Calculated properties

formula	case	method	remark	result
bare W(110)	tetrakis(dimethylamido)hafnium adsorbed on a full inhibitor layer of (tert-butyl)(dimethylamino)dimethylsilane (bound by SiMe2(tBu)(NMe2) → SiC8H20N* + ½ H2; 2.0 per nm²), less one molecule per cell,, 1.48 nm² cell	transition-state theory on r2SCAN+rVV10	not checked against measurements; with estimated vibrations	Arrhenius desorption activation energy of the intact molecule at 250 °C 1.25 eV; log10 of the attempt frequency for molecular desorption in s⁻¹ at 250 °C 23.7; log10 of the first-order rate constant for molecular desorption in s⁻¹ at 150 °C 8.8; log10 of the first-order rate constant for molecular desorption in s⁻¹ at 250 °C 11.6
amorphous SiO2 with 4.1 OH per nm²	tris(tert-butoxy)(hydroxy)silane adsorbed on a full inhibitor layer of (dimethylamino)trimethylsilane (bound by SiMe3(NMe2) + H* → SiC3H9* + C2H7N; 2.8 per nm²), less one molecule per cell,, 1.45 nm² cell, gas at 10 Pa	transition-state theory on rev-vdW-DF2//r2SCAN+rVV10	not checked against measurements; one patch of a glass that a learned potential made; the slab has a lower form; with estimated vibrations	base-10 logarithm of the equilibrium fractional coverage of the intact adsorbate at 250 °C, without reactions -8.3
bare (100) face of TiN	dicarbonyl(methylcyclopentadienyl)(nitrosyl)molybdenum adsorbed on a full inhibitor layer of aniline (bound by aniline → C6H6N* + ½ H2; 4.5 per nm²), 1.78 nm² cell, gas at 10 Pa	transition-state theory on r2SCAN+rVV10	not checked against measurements; its electronic state is in doubt; with estimated vibrations	base-10 logarithm of the equilibrium fractional coverage of the intact adsorbate at 250 °C, without reactions -9.8
bare Cu(111)	reaction Mo(C6H6)2 → Mo(C6H6)* + C6H6*, 0.88 nm² cell	rev-vdW-DF2//r2SCAN+rVV10	r2SCAN+rVV10 missed its lab check on barriers; a lower path may exist; a structure isn't fully relaxed; crowded by its periodic images	ΔE‡ relative to the separated reactants 0.92 eV
aminated m-HfO2(001) slab carrying bridge-bonded NH2 (3.8 nm⁻²) and bridge-bonded OH (3.8 nm⁻²)	reaction HfCl4 → HfCl3* + Cl*, 1.06 nm² cell, gas at 10 Pa	transition-state theory on optB88-vdW//r2SCAN+rVV10	r2SCAN+rVV10 missed its lab check on sticking probabilities; a lower path may exist; the product can fall back, so it assumes a further step that takes 1 s; the slab has a lower form; with estimated vibrations	log10 of the net turnover frequency in s⁻¹ at 150 °C, neglecting competing reactions -6.4; log10 of the net turnover frequency in s⁻¹ at 250 °C, neglecting competing reactions -4.9; log10 of the net turnover frequency in s⁻¹ at 350 °C, neglecting competing reactions -4.2; log10 of the net turnover frequency in s⁻¹ at 450 °C, neglecting competing reactions -3.7
Mo(110) + (2×1)-O(3-fold hollow) at θ = 1/2	reaction [C6H6N]* + HfCl4 → Cl* + [C6H6N]HfCl3* at a full inhibitor layer of aniline (bound by aniline → C6H6N* + ½ H2; 3.9 per nm²), less one molecule per cell,, 1.82 nm² cell, gas at 10 Pa	transition-state theory on optB88-vdW//r2SCAN+rVV10	not checked against measurements; from a constrained structure, not a true saddle; the top may be a constrained point on the way into the layer; with estimated vibrations	log10 of the rate constant from the adsorbed state in s⁻¹ at 250 °C 4.6
Ru (0001), bare	reaction CH3S* + H2O → MeSH + OH* at a full inhibitor layer of methanethiol (bound by MeSH → CH3S* + ½ H2; 6.3 per nm²), 1.57 nm² cell	RPBE//r2SCAN+rVV10	r2SCAN+rVV10 missed its lab check on layers' densities and losses; a higher saddle may lie on the way	activation barrier relative to the adsorbed state 1.29 eV; ΔE‡ relative to the separated reactants 1.27 eV
non-crystalline Al2O3 with 7.2 surface OH groups per square nanometer	reaction MoCl5 → MoCl4* + Cl* at a full inhibitor layer of trimethoxy(phenyl)silane (bound by SiPh(OMe)3 + H* → SiC8H11O2* + CH4O; 1.8 per nm²), 1.11 nm² cell	optB88-vdW//r2SCAN+rVV10	not checked against measurements; in the adsorbed product the ligand only bridges to the surface; one patch of a glass that a learned potential made; the slab has a lower form	E(adsorbed products) − E(separated reactants) -1.19 eV
non-crystalline RuO2 skin on Ru(0001) carrying 3.8 OH groups per nm² (native oxide of ruthenium, modelled)	reaction Ru(acac)3 → C15H20O6Ru* + H* (by C-H scission; Ru(acac)3 = tris(acetylacetonato)ruthenium), 1.57 nm² cell	optB88-vdW//r2SCAN+rVV10	not checked against measurements; a product has no bond to the surface, and might desorb; its electronic state is in doubt; one patch of a glass that a learned potential made	ΔE, separated reactants → adsorbed products, annealed surface -1.14 eV
bare Co(0001)	reaction CoCp(CO)2 → Co(CO)2* + C5H5* (CoCp(CO)2 = dicarbonyl(cyclopentadienyl)cobalt) at a full inhibitor layer of (dimethylamino)trimethylsilane (bound by SiMe3(NMe2) → SiC5H14N* + ½ H2; 2.0 per nm²), 1.47 nm² cell, gas at 10 Pa	transition-state theory on optB88-vdW//r2SCAN+rVV10	not checked against measurements; a higher saddle may lie on the way; no saddle was found; other bonds change too; the inhibitors move aside, over an unknown barrier; the product can fall back, so it assumes a further step that takes 1 s; the products lie above the transition state; with estimated vibrations	log10 of the net turnover frequency in s⁻¹ at 150 °C, neglecting competing reactions -6.4; log10 of the net turnover frequency in s⁻¹ at 250 °C, neglecting competing reactions -5.2; log10 of the net turnover frequency in s⁻¹ at 350 °C, neglecting competing reactions -5.4